First-principles data

Within transition-state theory on r2SCAN+rVV10, tricarbonyl(cycloheptatriene)molybdenum adsorbed on a full inhibitor layer of 3-hexyne (bound by hexyne → C6H9* + ½ H2; 3.4 per nm²) on bare W(110) (1.48 nm² cell, gas at 10 Pa) (remark: not checked against measurements; with estimated vibrations) is found to have a log10 of the equilibrium fractional coverage by the intact molecule, ignoring reactions (250 °C) of -8.9.
Within GGA-PBEsol, Ru_5 on clean RuO2(110) (lowest flat-lying form) (remark: the slab's magnetism may be an artefact) is found to have a shortest Ru-Ru distance within the cluster of 2.33 Å, a shortest distance to a surface O atom of 1.95 Å, a net Bader charge on the cluster of 2.31 e, a net Hirshfeld spin moment on the cluster of 0.8 μB and an adhesion energy against the free cluster frozen in this shape (positive if bound) of 13.49 eV.
F on O's site in amorphous In-Ga-Zn oxide (In:Ga:Zn = 2:1:1) (at an O site originally bonded to In at 2.10 Å, In at 2.17 Å, In at 2.19 Å, In at 2.38 Å) was studied in HSE06 (relaxed in HSE06) (remark: a learned potential made the glass; not checked against measurements; one site in one model), where its reaction energy of filling the O vacancy (negative if favourable) (from ½F2, charge 0 when empty and +1 when filled, Fermi level at the conduction band minimum) equals -4.20 eV and its reaction energy of filling the O vacancy (negative if favourable) (from ½F2, charge +2 when empty and +1 when filled, Fermi level at the conduction band minimum) equals -4.98 eV.
Within transition-state theory on r2SCAN+rVV10 (no better than guessing on published processes), the initial uptake of bis(cyclopentadienyl)dihydridomolybdenum with no inhibitor on clean Pt(111) vs. amorphous SiO2 with 4.1 OH/nm² (precursor at 10 Pa) (remark: this method missed its lab check on sticking probabilities; first steps on ideal surfaces, not a film's selectivity; one patch of a glass that a learned potential made; the limits are for a further step that takes 1 s or no time; the slab has a lower form; this approach missed its lab check on selectivity; uptake on Pt(111) may be too high; uptake on SiO2 may be too high) is found to have a lower limit of log10 of the uptake rate on Pt(111) over that on SiO2 (150 °C) of 0.0, a lower limit of log10 of the uptake rate on Pt(111) over that on SiO2 (250 °C) of 4.7, a upper limit of log10 of the uptake rate on Pt(111) over that on SiO2 (150 °C) of 7.5 and a upper limit of log10 of the uptake rate on Pt(111) over that on SiO2 (250 °C) of 6.9.
Within rev-vdW-DF2, a COD overlayer on Rh(111) (1.57 nm² cell, cod: 1,5-cyclooctadiene) is found to have a work function (0.6 per nm²) of 4.41 eV, a mean Bader charge per adsorbate (0.6 per nm²) of -0.02 e, a work function (1.3 per nm²) of 3.82 eV, a mean Bader charge per adsorbate (1.3 per nm²) of -0.12 e, a work function (1.9 per nm²) of 3.62 eV and a mean Bader charge per adsorbate (1.9 per nm²) of -0.22 e.
An O atom (bonded to 4 In; 3.42 Å from the defect) at interstitial H (charge -1; as a hydroxyl; nearest metals In at 2.3 Å, Zn at 2.3 Å, In at 2.4 Å, In at 2.5 Å and In at 2.9 Å) in amorphous indium zinc oxide with an atomic In:Zn ratio of 2:1 was studied in r²SCAN (remark: such values missed their lab check; a learned potential made the glass; it may ionize in a larger cell; metals trap two of the electrons, and in HSE06 such forms are almost never as stable as charge +1; includes a lasting rearrangement of the glass), where its quadrupole coupling C_Q of ¹⁷O equals -2.38 MHz and its field-gradient asymmetry η equals 0.10.
a pair of neutral Ne and Re atoms in vacuum (lowest electronic state found, relative to the separate atoms) was studied in scalar-relativistic CCSD(T) (remark: not checked against measurements), where its interaction energy (0.25 Å apart) equals 7168.4 eV, its interaction energy (0.3 Å apart) equals 4595.2 eV, its interaction energy (0.6 Å apart) equals 595.3 eV, its interaction energy (0.7 Å apart) equals 335.9 eV and its interaction energy (0.8 Å apart) equals 199.7 eV.
Within HSE06 on r2SCAN+rVV10 geometries, Sc-Ta co-doped m-ZrO2 (P21/c), 3.12 cat% Sc and 3.12 cat% Ta (stress-free, one quasi-random Zr30ScTaO64 cell) (remark: not checked against measurements) is found to have an energy relative to the polar Pca21 phase of -63.5 meV per formula unit.
the gas-phase reaction Rh(thd)(cod) → Rh(cod) + thd (cod: 1,5-cyclooctadiene, thd: 2,2,6,6-tetramethyl-3,5-heptanedionato) was studied in a collision-limit estimate on PBE0-D3(BJ) (remark: not checked against measurements), where its log10 of an upper bound on the high-pressure rate constant in s⁻¹ (200 °C) equals -24.0, its log10 of an upper bound on the high-pressure rate constant in s⁻¹ (300 °C) equals -15.8 and its log10 of an upper bound on the high-pressure rate constant in s⁻¹ (400 °C) equals -10.1.
H2 adsorbed on the Al/Rh-terminated RhAl(110) surface was studied in RPBE//rev-vdW-DF2 (remark: the same calculation in rev-vdW-DF2 missed its lab check on binding energies), where its harmonic free energy of adsorption at 10 Pa (200 °C) equals 0.65 eV, its harmonic free energy of adsorption at 10 Pa (300 °C) equals 0.85 eV and its harmonic free energy of adsorption at 10 Pa (400 °C) equals 1.04 eV.
Within transition-state theory with Eckart tunneling on ωB97M-V//ωB97X-D3(BJ), the addition CrO2Cl2(g) + H2(g) → Cr(OH)2Cl2(g) (remark: not checked against measurements; needs a change of spin, so may be far slower; may be far slower at low pressure; a path in another spin may be far faster) is found to have a log10 of the reaction probability per collision (100 °C, singlet path, high-pressure limit) of -20.9, a log10 of the reaction probability per collision (200 °C, singlet path, high-pressure limit) of -17.7, a log10 of the reaction probability per collision (300 °C, singlet path, high-pressure limit) of -15.4 and a log10 of the reaction probability per collision (400 °C, singlet path, high-pressure limit) of -13.7.
Within ωB97X-D3(BJ), gaseous Rh(C2H4)2Cl is found to have a dipole moment of 4.75 D.
Within optB88-vdW//r2SCAN+rVV10, the reaction [C4H9O3P]H* + MoOCl4 → [C4H9O3P]MoOCl3* + HCl at a full inhibitor layer of butylphosphonic acid (bound by BuPO3H2 + OH* → PC4H10O3* + H2O; 3.4 per nm²), less one molecule per cell, on a-SiO2 with a surface OH coverage of 4.1 per nm² (1.45 nm² cell) (remark: not checked against measurements; a chelated product may be lower; one patch of a glass that a learned potential made; the slab has a lower form) is found to have a reaction energy (from the separated reactants to the separated products) of 0.58 eV.
Within HSE06 at r2SCAN's lattice, Bi on a lattice site paired with a Si interstitial (Bi_Si–Si_i) in diamond cubic elemental silicon (charge +1, Cs symmetry) is found to have a mean distance from Si to 3 Si neighbours (for the defect's Si, 64-site cell, one k-point) of 2.460 Å.
Within PBEsol on r2SCAN geometries, Cu at an W site in a-W50Si20N30 (mean over sites) (remark: not checked against measurements; a learned potential made the glass; the glass settled further at some sites; some hops differ from the host atom's; sites were chosen for an easy hop of the host's atom) is found to have a binding energy to a neighbouring W vacancy (positive if they attract) of 0.35 eV and an activation energy of the vacancy hop relative to W's own (barrier difference less binding) of -1.50 eV.
The reaction RuO4 → RuO4* (between the inhibitors) at a full inhibitor layer of CF3COOH (bound by CF3COOH → C2O2F3* + ½ H2; 6.3 per nm²) on clean ruthenium (0001) surface (1.57 nm² cell, gas at 10 Pa) was studied in transition-state theory on r2SCAN+rVV10 (remark: not checked against measurements; from a constrained structure, not a true saddle; the inhibitors move aside, over an unknown barrier; the top may be a constrained point on the way into the layer; with estimated vibrations), where its log10 of the net rate per site in s⁻¹, ignoring competing reactions (150 °C) equals -27.9, its log10 of the net rate per site in s⁻¹, ignoring competing reactions (250 °C) equals -22.5 and its log10 of the net rate per site in s⁻¹, ignoring competing reactions (350 °C) equals -18.7.
Ti3P-type Nb3Si in P42/n was studied in r2SCAN+rVV10//rev-vdW-DF2, where its harmonic enthalpy of formation at 298 K equals -0.487 eV/atom.
CH3Br* dissociation into CH3* and Br* on the Si-terminated C49-TiSi2(021) surface (a < c < b) was studied in r2SCAN+rVV10//rev-vdW-DF2 (remark: the same calculation in rev-vdW-DF2 missed its lab check), where its activation barrier from the adsorbed reactant equals 0.65 eV and its energy of the transition state relative to the gas-phase reactant equals 0.27 eV.
an unsupported 6-cation-layer (001) slab cleaved from ferroelectric o-Hf0.5Zr0.5O2 (Pca21) (polar axis c, Hf and Zr in alternate planes, with 1 × (O²⁻ added on the positive face and O²⁻ taken off on the negative face) per 26 Å² cell, faces named by its polarization as cut) was studied in r2SCAN+rVV10 (remark: not checked against measurements; the film left that phase as it relaxed, and what it became depends on the search), where its change from the bulk in the spacing between cation layers 1 and 2 (counted from the polarization's positive face) equals 4.3 %, its change from the bulk in the spacing between cation layers 2 and 3 (counted from the polarization's positive face) equals 4.3 %, its change from the bulk in the spacing between cation layers 3 and 4 (counted from the polarization's positive face) equals 3.5 %, its change from the bulk in the spacing between cation layers 4 and 5 (counted from the polarization's positive face) equals 4.3 % and its change from the bulk in the spacing between cation layers 5 and 6 (counted from the polarization's positive face) equals 4.3 %.
A surface Hf atom (bonded to 6 O, and to N of the adsorbate; 0.9 Å below the adsorbate-free surface's top heavy atom) beside reacted SiH2(NHtBu)2 (split into C4H12NSi (on Hf and O) and C4H10N (on Hf)) on bare monoclinic HfO2(-111) (coverage 0.76 per nm²) was studied in r2SCAN+rVV10 (remark: other products may be lower), where its shortest bond length Hf-O equals 2.03 Å, its longest bond length Hf-O equals 2.27 Å and its bond length Hf-N (to the adsorbate) equals 2.48 Å.
Within r2SCAN+rVV10, EtOH adsorbed on Co(0001), with a full layer of H in fcc hollows (coverage 1.19 per nm², intact) (remark: not checked against measurements) is found to have an adsorption energy (negative if bound) of -0.34 eV.
Within r²SCAN, Li diffusing by the vacancy mechanism in hexagonal WC (tungsten monocarbide) in No. 187 (on W's site, paired with a vacancy of W) (remark: this method missed its lab check) is found to have an activation energy of diffusion at a fixed vacancy concentration of 2.32 eV.
Within r2SCAN on r2SCAN+rVV10 geometries, the adsorbed product of the step MoO2Cl2 → MoO2Cl* + Cl* on bare GaAs(110) (coverage 0.74 per nm²) (remark: the product may have lower forms) is found to have a shift of the vacuum level by the adsorbate (relative to the adsorbate-free surface) of 0.14 eV.
Within DLPNO-CCSD(T)/CBS//B3LYP-D4 plus ωB97M-V/SMD solvation, the formation of NH3 and Si(OH)(NH2)3 from Si(NH2)4 and H2O in aqueous solution (undissociated molecules at 1 mol/L in pure water, no explicit solvent) (remark: checked against only a few measurements) is found to have a Gibbs energy of reaction at 25 °C of -50.5 kJ/mol.